Calculated properties

When an O atom (bonded to 3 In and 1 Zn; 2.69 Å from the defect) at an O vacancy holding two H (charge 0; as two H on metals; the missing O was bonded to 3 In and 1 Ga; nearest metals Ga at 1.9 Å, In at 2.3 Å, In at 2.4 Å, In at 2.8 Å and In at 3.6 Å) in amorphous InGaZnO4 of low density (5.53 g/cm³) is calculated with HSE06 on r2SCAN geometries (remark: such values missed their lab check; a learned potential made the glass; includes a lasting rearrangement of the glass), the ¹⁷O C_Q is 3.51 MHz. When perovskite SrTiO3 with 1 N for O and 1 F for O in 4 formula units (lowest arrangement found, stress-free, space group Pm) is calculated with r2SCAN+rVV10 (remark: not checked against measurements; functionals give different space groups), the Ti-site ECoN is 5.6, the maximum displacement d_max of Ti from its ideal site is 0.20 Å, the maximum displacement d_max of O from its ideal site is 0.26 Å, the maximum displacement d_max of N from its ideal site is 0.23 Å and the maximum displacement d_max of F from its ideal site is 0.28 Å. When the polar Pca2₁ phase of HfO₂ with 6.25 cat.% Ce (uniform switching with polar-spacer interchange, (111) film, ε_biax = -1%, one quasirandom Hf₃₀Ce₂O₆₄ cell) is calculated with DFT (PBEsol) (remark: not checked against measurements; another path to the same state is lower), the energy barrier for polarization reversal is 73.1 meV per formula unit. When the gas-phase dissociation Zn(OtBu)⁺ → Zn⁺ + OtBu is calculated with ωB97M-V//ωB97X-D3(BJ) (remark: not checked against measurements; the ion is at best metastable), the E_diss at 0 K is 2.64 eV. We ran PBEsol ΔSCF on r2SCAN+rVV10 geometries on a C atom (in C2H2; bonded to H and C, and to O of the surface) of reacted C2H2 (inserted into a surface Si-O bond) on SiO₂ (amorphous, 4.1 surface OH per nm²) (surface concentration Γ = 0.69 nm⁻²) (remark: its lab check passed, but had no case like this; one small patch, and a learned potential made the glass; the surface is metastable, as it has a lower form; other products may be lower) and found that its binding energy E_b of the carbon 1s level with respect to the vacuum level of the surface without adsorbates (calibrated to one measured line) is 292.47 eV. When regular indium-oxygen bond near the interface of amorphous HfO₂ on amorphous In₃GaZn₂O₈ (2.3 Å into the amorphous In3GaZn2O8 from interface 1, total charge 0, reaction: among the atoms of In-O + HF, a step that breaks O-H and forms O-H) is calculated with r2SCAN+rVV10 + transition-state theory with a kT/h prefactor (remark: one path at one site in one model; a more direct path may be much lower; not checked against measurements), the log10(k_f/s⁻¹) with zero-point energy correction at 125 °C is -5.6, the log10(k_f/s⁻¹) with zero-point energy correction at 400 °C is 2.2, the log10 k_r (s⁻¹, ZPE-corrected, T = 125 °C) is -0.4 and the log10 k_r (s⁻¹, ZPE-corrected, T = 400 °C) is 5.3. We ran rev-vdW-DF2 on the reaction Mo((CH3)3CN)2(N(CH3)2)2* → Mo((CH3)3CN)2(N(CH3)2)* + N(CH3)2* on Mo(110) precovered with 9.1 NH per nm² (slab cell with a surface area of 1.75 nm²) (remark: this method missed its lab check on clean surfaces' barriers; it may split as it lands; the layer rearranges into a higher form than its reference, and a lower one may exist) and found that its reaction barrier measured from the adsorbed reactant is 0.81 eV. We ran B3LYP-D4/C-PCM on aqueous SiF2-NH in the ring SiF2NH(SiH2NH)2 (before reaction begins at the bond denoted by the dash) and found that its Si-N bond distance (bond to the leaving group) is 1.686 Å.